First-principles data

Task: estimate the DFT (PBEsol) result for FeCoAu2 in P4/mmm, tetragonal (compare: mixture).
Answer: GGA-PBEsol atomic volume 14.16 Å3/atom, E_f (PBEsol) 0.214 eV per atom and maximum atomic moment m_max at the PBEsol level 2.99 μB

Q: What does r2SCAN+rVV10 give for AgAu5Se3 in C2/c?
A: The net magnetization is 0.00 Bohr magnetons per atom.

Task: estimate the r2SCAN+rVV10 result for Mo2SiO7 in C2, monoclinic.
Answer: formation energy per atom -2.26 eV per atom

Task: estimate the r2SCAN+U result for AgFe4F14 in P21/m, monoclinic.
Answer: highest magnetic moment on any atom 4.07 μB, spontaneous magnetization 0.00 T and magnetic energy difference ΔE = E_other − E_FM (lowest-energy other order) -123 meV per magnetic atom

Task: estimate the r2SCAN+rVV10 result for GeTeSe4 in C2/m, monoclinic.
Answer: net magnetization 0.00 Bohr magnetons per atom

Task: estimate the r2SCAN+rVV10 result for CuSe2 (copper diselenide) in R-3m, rhombohedral (no spin).
Answer: formation energy per atom -0.11 eV per atom
When CuSe2 (phase not stated) is measured, the formation enthalpy is -10.3 kcal/mol (298 K).

Task: estimate the r2SCAN+rVV10 result for the (103) surface of AgCuCdGeSe4 in I-4.
Answer: surface energy 0.51 J/m2

Task: estimate the DFT (r2SCAN) result for the (210) HfSb surface in P213, cubic.
Answer: work function 4.08 eV

Task: estimate the DFT (r2SCAN) result for the (02-21) InRhF6 surface in R-3, rhombohedral (remark: perhaps lowered by a distortion).
Answer: surface energy 0.85 J/m2

Task: estimate the hybrid DFT (HSE06) result for Cs7(CN)Cl6 in P1.
Answer: calculated smallest valence-to-conduction band separation at the same k-point 6.51 eV

Q: What does r2SCAN+U give for NiPd2O3 in C2/c, monoclinic?
A: The theoretical density is 7.39 g/cm3 and the signed distance to the hull of all other phases (positive above) is 47 meV/atom.

Task: estimate the r2SCAN+rVV10 result for InSbSiSe5 in P-1, triclinic.
Answer: calculated E_g 1.37 eV

Task: estimate the DFT (r2SCAN) result for the (110) ordered Mg0.5Zn0.5Te surface in I-42d, tetragonal.
Answer: ionization potential (IP) 5.77 eV

Task: estimate the DFT (r2SCAN) result for the (110) B2AsP surface in I-42d, tetragonal.
Answer: surface energy 1.83 J/m2

Task: estimate the DFT (r2SCAN) result for Ga(CO3)F in P21/c, monoclinic.
Answer: theoretical density 3.44 g/cm3, signed distance to the hull of all other phases (positive above) 2 meV/atom and energy of cohesion 5.21 eV per atom

Task: estimate the r2SCAN+rVV10 result for Ag2ScSbO5 in I4/mmm, tetragonal.
Answer: formation energy per atom -1.52 eV per atom

Q: What does PBEsol+DMFT at 600 K with a fixed double counting give for CoNi3Pt2 in P4/mmm (double counting: fixed, kelvin: 600)?
A: The smaller of the magnetic-ion shares of the valence and conduction band edge states in DMFT, taken as 0 when no gap exists or a wide band sets it is 0.00 %.

Q: What does r2SCAN+U give for La14Cr14O39 in C2, monoclinic?
A: The formation energy per atom is -3.10 eV per atom.

Q: What does OFR2 give for FeCo in P4/mmm, tetragonal?
A: The theoretical density is 8.65 g/cm3 and the total density of states (TDOS) at E_F is 0.88 per eV per atom.
When FeCo (phase not stated) is measured, the density is 8.3 g/cm³ (Permendur, nominal 50% Co).

Task: estimate the r2SCAN+rVV10 result for the (110) K2PrCl5 surface in Pnma, orthorhombic.
Answer: surface energy 0.35 J/m2

Task: estimate the DFT (r2SCAN) result for the (010) surface of LiAlH4 in P2/c.
Answer: ionization potential (IP) 6.20 eV

Task: estimate the DFT (r2SCAN) result for Al5O3F9 in R-3c, rhombohedral.
Answer: average volume per atom 9.8 Å3/atom

Task: estimate the DFT (r2SCAN) result for ordered Cd0.5Zn0.5Te in I-42d, tetragonal.
Answer: net magnetization 0.00 Bohr magnetons per atom

Q: What does DFT (r2SCAN) give for MnFe5Ge2 in I4/mmm?
A: The net magnetization is 1.86 Bohr magnetons per atom.

Task: estimate the DFT (r2SCAN) result for the (321) Ba4Be4Si19 surface in I-43m, cubic (remark: may be polar).
Answer: surface energy 1.19 J/m2

Q: What does DFT (r2SCAN) give for Mg2InRuO6 in R3 (bands: r2scan)?
A: The frontier d-electron bandwidth W is 0.85 eV, the largest transfer integral within the frontier d-band manifold is 0.107 eV and the spread in frontier d-orbital energies ε_d is 0.08 eV.

Task: estimate the DFT (r2SCAN) result for Ta2Ni8Cu2Zn5Al3 in R3m, rhombohedral.
Answer: bulk modulus K 172 GPa

Task: estimate the DFT (r2SCAN) result for ZrTi3Mn3Fe3Si2 in P3m1, trigonal.
Answer: net magnetization 0.43 Bohr magnetons per atom

Task: estimate the r2SCAN+rVV10 result for Au2Sc2SnS4 in Cm, monoclinic.
Answer: formation energy per atom -1.29 eV per atom

Q: What does DFT (r2SCAN) give for Pd3InSi4 in P6/mmm, hexagonal?
A: The average volume per atom is 20.2 Å3/atom.

Q: What does G0W0@r2SCAN, before the exciton give for CsMg(BF4)3 in R3c?
A: The calculated G0W0 band gap without excitonic effects is 13.50 eV.

Task: estimate the DFT (r2SCAN) result for the (100) Ru4O9 surface in C2/c, monoclinic.
Answer: surface energy 1.01 J/m2